Calculated properties

PdTeSe3 (P-1)
functional: r2SCAN+rVV10
pressure derivative of the band gap: 69.3 meV/GPa
theoretical slope of Eg versus the natural logarithm of volume: -1.51 eV
theoretical logarithmic volume derivative of the minimum direct bandgap: -1.78 eV
bulk modulus: 21.7 GPa

Sc4MgC2S (P-6m2)
functional: r2SCAN
formation energy per atom: -0.98 eV atom⁻¹

Pd2RhO6 (P42/mnm)
functional: r2SCAN
saturation magnetic polarisation Js: 0.20 T
Fermi-level spin polarization: -44 %

CsPbBr2Cl (Cmcm)
functional: r2SCAN+rVV10 shifted to the HSE06 gap
index of refraction along a at a wavelength of 589 nm: 2.07
refractive index n along [010] at λ = 589 nm: 2.01
index of refraction along c at a wavelength of 589 nm: 2.00

CsRb2FeCl5 (I4/mcm)
functional: r2SCAN+U+rVV10 shifted to the HSE06 gap
long-wavelength index of refraction: 1.65
high-frequency dielectric constant: 2.72
optical constant n at 589 nm: 1.67
long-wavelength birefringence: 0.005
double refraction for 589 nm light: 0.005
Abbe number Vd: 42

ordered CaZr0.5Ti0.5N2 (P2/m)
functional: r2SCAN
B/G: 1.33
longitudinal speed of sound: 8.91 km s⁻¹
transverse sound velocity: 5.47 km s⁻¹
Debye sound velocity vD: 6.03 km s⁻¹
θD: 776 K
minimum lattice thermal conductivity κ_min: 2.1 W/(m K)

Y4NSe2S (P2/m)
functional: r2SCAN
absolute value of eQV_zz/h at the sulfur nucleus: 1.86 MHz
highest-frequency S NQR line: 1.03 MHz

Ti2Ni3Rh3 (Pmmm)
functional: r2SCAN
remark: metallic, and in good metals electrons carry most of the heat
B/G: 1.96
longitudinal speed of sound: 6.32 km s⁻¹
transverse sound velocity: 3.48 km s⁻¹
Debye sound velocity vD: 3.88 km s⁻¹
θD: 494 K
minimum lattice thermal conductivity κ_min: 1.4 W/(m K)

Y3MgPt8 (R3m)
functional: r2SCAN
density of states at the Fermi level: 0.42 per eV per atom

Ni4AuZn3 (Pmma)
functional: r2SCAN
unscreened plasma energy of the conduction electrons: 4.45 eV
unscreened plasma energy (minimum over polarisation directions): 4.10 eV
lowest plasmon energy ħω_pl: 12.05 eV
LSPR quality factor −ε′/ε″ (λ = 633 nm): 0.39
αs (opaque sample): 38 %
luminous transmittance of a 10 nm thick film: 30 %

Mn2AuC (P6_3/mmc)
functional: r2SCAN
Mn 3d projected DOS at the Fermi level (states/eV per Mn atom): 0.52
Au 5d projected DOS at the Fermi level (states/eV per Au atom): 0.068
C 2p projected DOS at the Fermi level (states/eV per C atom): 0.087

ScHf5Si4 (P4/m)
functional: r2SCAN
scandium site moment: 0.16 μB

FrVMo2O8 (P-3m1)
functional: r2SCAN+U
formation energy per atom: -2.17 eV atom⁻¹

Ag3Zn2F7 (I4/mmm)
functional: r2SCAN
E above hull: 37 meV/atom
E_coh per atom: 3.32 eV atom⁻¹
theoretical density: 6.15 g/cm³

Li3(N2H4)(BH4)3 (P2_1)
functional: HSE06
theoretical energy gap: 7.57 eV

La2CuGe6 (Amm2)
functional: r2SCAN
n(Ge 4s) per atom summed over filled states: 1.4
Ge 4s-band center vs. EF (occupied states): -8.45 eV
n(Ge 4p) per atom summed over filled states: 2.7
Ge 4p-band center vs. EF (occupied states): -3.01 eV